Computed values

Q: What does r²SCAN give for CdSn [Pm-3m] (on the lattice of InSn)?
A: The density of states within about 0.2 eV of the Fermi level is 0.493 states/eV per atom and the mean Fermi velocity is 12.21 10⁵ m/s.

Task: estimate the GGA-PBEsol result for Nb3Al5 [Cmmm].
Answer: volume 16 Å³/atom

Q: What does GAM give for Cs2Fe4Se3S [Amm2]?
A: The density of states within about 0.2 eV of the Fermi level is 0.440 states/eV per atom.

Task: estimate the optB88-vdW result for half-Heusler ScPtSb.
Answer: volume 22 Å³/atom

Task: estimate the rVV10 result for Sn2Ge2S2TeSe [Pm].
Answer: volume 27 Å³/atom

Q: What does PET-MAD-S 1.6 (machine-learned potential) give for Ti3AlC [Pm-3m] (+2.4% biaxial strain in the (001) plane)?
A: The energy relative to the unstrained cell is 14.30 meV/atom and the mean in-plane stress, positive in tension is 6.545 GPa.

Q: What does PBEsol+DMFT give for TaIrPtNi [I-4m2]?
A: The largest lasting moment of a d shell in the paramagnet is 0.179 μB, the largest instantaneous moment of a d shell is 1.038 μB and the mass enhancement of the quasiparticles is 1.297.

Task: estimate the evGW0+BSE result for CuBC4N4 [P-43m] (-4.5% strain along the [001] axis, no transverse cell relaxation).
Answer: binding energy of the lowest direct exciton 1.530 eV, energy of the lowest bright exciton 4.365 eV and refractive index at 589 nm with excitons 1.846

Task: estimate the PET-OMAD-S (machine-learned potential) result for CsCl-type CsI [Pm-3m] (under 0.5 GPa).
Answer: shear modulus (Hill average) 9.03 GPa, Young's modulus (Hill average) 22.61 GPa, elastic constant C11 27.93 GPa, elastic constant C12 8.80 GPa, elastic constant C44 8.69 GPa and Poisson's ratio (Hill average) 0.252
Experiment gives CsI (CsCl type, Pm-3m) at ambient pressure a C11 of 24.62 GPa (single crystal, 286 K, adiabatic) and a C12 of 6.61 GPa (single crystal, 298 K, adiabatic). Experiment gives CsI (Pm-3m) at ambient pressure a shear modulus of 7.4 GPa (298 K, Hill average of single-crystal elastic constants, ultrasonic), a Young's modulus of 18 GPa and a C44 of 6.31 GPa. Experiment gives CsI (cubic, Pm-3m) at ambient pressure a Poisson's ratio of 0.27 (293 K, polycrystal average from single-crystal data).

Q: What does r²SCAN give for LiIrBi2O6 [R3]?
A: The lattice constant a is 5.601 Å, the lattice constant c is 13.94 Å, the density is 9.377 g/cm³, the mean distance to the nearest neighbour is 2.055 Å and the mean distance from Bi to its 6 nearest neighbours is 2.351 Å.

Q: What does HSE06 give for CaS2 [Immm]?
A: The computed smallest direct gap is 2.891 eV.

Q: What does WC give for TiRuAl2 [Fm-3m]?
A: The net magnetic moment is 0.1 μB/atom.

Q: What does GGA-PBEsol give for Mn2RuSi [Pmmm] (remark: doubtful)?
A: The bulk modulus is 240 GPa.

Q: What does GGA-PBEsol give for Zn6S5Te [Cm] (-1% [010] uniaxial strain)?
A: The volume is 20 Å³/atom.

Q: What does HSE06 give for CsMg4PAs2 [P4/mmm] (under biaxial strain of -2% in the (100) plane)?
A: The computed band gap is 1.8 eV.

Q: What does HSE03 give for CoNi5 [P4/mmm] (-1.6% [110] uniaxial strain)?
A: The computed band gap is 0.0 eV.

Task: estimate the SevenNet-0 (machine-learned potential) result for ZnH4O2Br2 [C2/m] (remark: doubtful: it relaxed to a cell whose proportions differ from the given one's by over 8%).
Answer: formation energy -1.0 eV/atom
Experiment gives ZnH4O2Br2 (phase not stated) a formation enthalpy of -937 kJ/mol (298 K).

Q: What does r²SCAN give for Ba2TiSnSe6 [Fm-3m] (remark: without LO-TO splitting)?
A: The highest zone-center phonon frequency is 232 cm-1.

Q: What does GGA-PBEsol give for CoCuIn3 [P3m1] (+3% (11-20) biaxial strain, out-of-plane dimension fixed)?
A: The electron-phonon coupling constant λ is 0.185 and the electrons' mean free path at 300 K is 12.94 nm.

Task: estimate the HSE06 result for Ta2Ni3Ir [R-3m] (cell parameters taken from Ta2CoNi3) (remark: without LO-TO splitting).
Answer: highest zone-center phonon frequency 438 cm-1

Q: What does GGA-PBEsol give for V5Sn [Cmmm]?
A: The longitudinal speed of sound in a polycrystal is 6.201 km/s, the transverse speed of sound in a polycrystal is 3.189 km/s and the elastic Debye temperature is 439.8 K.

Q: What does AM05 give for SnPb6Si [P3m1] (remark: doubtful: it includes the strain energy of another functional's geometry)?
A: The formation energy is 0.3 eV/atom.

Task: estimate the revTPSS result for CdAu2Sn [Pm].
Answer: density of states within about 0.2 eV of the Fermi level 0.333 states/eV per atom and mean Fermi velocity 9.343 10⁵ m/s

Task: estimate the HSE06 result for Sr2GaTaO6 [C2/m].
Answer: computed band gap 5.7 eV

Task: estimate the GFN1-xTB (tight binding) result for GaAlP2 [P-4m2] (+1.5% [100] uniaxial strain).
Answer: volume 22 Å³/atom

Task: estimate the PET-MAD-S 1.6 (machine-learned potential) result for TiRu4 [I4/m].
Answer: shear modulus (Hill average) 100.4 GPa, Young's modulus (Hill average) 264.0 GPa, elastic constant C11 337.4 GPa, elastic constant C12 193.2 GPa, elastic constant C13 190.2 GPa and elastic constant C33 317.7 GPa

Q: What does GGA-PBEsol give for Au4Ag [I4/mmm]?
A: The lowest optical phonon at the zone centre (negative if imaginary) is 48.57 cm⁻¹, the resistivity from phonons at 300 K (in the basal plane) is 2.515 μΩ cm, the resistivity from phonons at 300 K (along c) is 3.141 μΩ cm, the electron-phonon coupling constant λ is 0.169 and the electrons' mean free path at 300 K is 34.76 nm.

Task: estimate the GGA-PBEsol result for GaAl5N5P [P3m1].
Answer: formation energy -1.1 eV/atom

Q: What does r²SCAN give for Cs6OS2 [P-3m1]?
A: The mean electronic relative permittivity is 3.835, the long-wavelength refractive index (mean over directions) is 1.958 and the birefringence (extraordinary less ordinary index) is 0.011.

Q: What does r²SCAN give for Ir2CuPtAl4 [C222] (remark: without LO-TO splitting)?
A: The highest zone-center phonon frequency is 481 cm-1.

Q: What does PET-MAD-S 1.6 (machine-learned potential) give for Ba2STe [R3m]?
A: The energy relative to the R-3m structure is 66.31 meV/atom.

Q: What does HSE06 give for Cd3Zn3S5Se [P3m1]?
A: The computed smallest direct gap is 2.268 eV.